First-principles data

crystal  symmetry  case  theory  remark  result  measured
Nb10FeRe  I4/mmm  -  r2SCAN  -  volumetric mass density 9.431 g/cm³; mean NN distance 2.792 angstrom; a 4.576 angstrom; lattice constant c 19.70 angstrom; mean Fe-site bond distance (CN = 8) 2.757 angstrom  -
ZnHgCd2Te4  P-4m2  -  r2SCAN  -  volumetric mass density 6.191 g/cm³; mean NN distance 2.775 angstrom; a 4.555 angstrom; lattice constant c 12.95 angstrom; mean Te-site bond distance (CN = 4) 2.795 angstrom  -
K3NaS2  P-4m2  -  HSE06  -  volumetric mass density 1.791 g/cm³; mean NN distance 3.117 angstrom; a 5.119 angstrom; lattice constant c 7.233 angstrom; mean Na-site bond distance (CN = 4) 3.082 angstrom  -
Ru2Gd  Fd-3m  -  PBEsol  not the ground state  volumetric mass density 11.45 g/cm³; mean NN distance 2.793 angstrom; a 7.470 angstrom; mean Ru-site bond distance (CN = 6) 2.641 angstrom  -
InGaAl2SbAs3  Cm  -  r2SCAN  -  volumetric mass density 4.730 g/cm³; mean NN distance 2.502 angstrom; a 13.76 angstrom; cell parameter along the b axis 4.175 angstrom; lattice constant c 7.258 angstrom; lattice parameter β (conventional cell) 99.95 degrees  -
Eu3LaPo4  Pm-3m  -  PBEsol  -  volumetric mass density 8.468 g/cm³; mean NN distance 3.273 angstrom; a 6.547 angstrom; mean bond length at the Eu site for 6-fold coordination 3.273 angstrom; mean bond length at the La site for 6-fold coordination 3.273 angstrom  -
SbAsP2  Cm  -  r2SCAN+D3(BJ)  -  volumetric mass density 4.256 g/cm³; mean NN distance 2.420 angstrom; a 6.195 angstrom; cell parameter along the b axis 10.73 angstrom; lattice constant c 9.109 angstrom; lattice parameter β (conventional cell) 90.44 degrees  -
ZnCdMg2S4  Amm2  -  r2SCAN  -  volumetric mass density 3.267 g/cm³; mean NN distance 2.404 angstrom; a 3.992 angstrom; cell parameter along the b axis 8.023 angstrom; lattice constant c 11.26 angstrom; mean S-site bond distance (CN = 4) 2.447 angstrom  -
ZrInZn2  P4/mmm  -  r2SCAN  -  volumetric mass density 7.723 g/cm³; mean NN distance 2.937 angstrom; a 4.199 angstrom; lattice constant c 4.107 angstrom; mean Zn-site bond distance (CN = 12) 2.948 angstrom  -
Bi4Ga4CdSe  R3m  -  r2SCAN  -  volumetric mass density 6.895 g/cm³; mean NN distance 2.684 angstrom; a 4.470 angstrom; lattice constant c 54.55 angstrom; mean Bi-site bond distance (CN = 4) 2.750 angstrom  -
LuScIn4S8  C2/m  -  r2SCAN  -  volumetric mass density 4.639 g/cm³; mean NN distance 2.585 angstrom; a 13.56 angstrom; cell parameter along the b axis 7.732 angstrom; lattice constant c 7.795 angstrom; lattice parameter β (conventional cell) 125.0 degrees  -
Sn4Pb2SiC  I-4  -  r2SCAN  -  volumetric mass density 6.774 g/cm³; mean NN distance 2.455 angstrom; a 6.197 angstrom; lattice constant c 11.86 angstrom; mean bond length at the Si site for 4-fold coordination 2.626 angstrom; mean bond length at the C site for 4-fold coordination 2.237 angstrom  -
IrRu  Pm-3m  -  r2SCAN  -  volumetric mass density 16.57 g/cm³; mean NN distance 2.672 angstrom; a 3.086 angstrom; mean Ru-site bond distance (CN = 8) 2.672 angstrom  -
fluorite-type nickel disilicide  -  under biaxial strain of +0.75% in the (110) plane  r2SCAN  -  volumetric mass density 4.844 g/cm³; mean NN distance 2.333 angstrom; shortest Si–neighbor distance in the first coordination shell 2.333 angstrom; maximum first-shell Si–neighbour separation r_max 2.344 angstrom; (110) out-of-plane strain -0.567 %  unstrained NiSi2 (cubic, Fm-3m): density = 4.83 g/cm³ (298 K)
Cu6LiGe  P-6m2  -  r2SCAN  -  volumetric mass density 8.032 g/cm³; mean NN distance 2.538 angstrom; a 5.113 angstrom; lattice constant c 4.209 angstrom; mean Li-site bond distance (CN = 12) 2.566 angstrom  -
Pb2GeSiSe8  C2/m  -  r2SCAN  -  volumetric mass density 6.130 g/cm³; mean NN distance 2.493 angstrom; a 13.26 angstrom; cell parameter along the b axis 7.184 angstrom; lattice constant c 6.563 angstrom; lattice parameter β (conventional cell) 96.18 degrees  -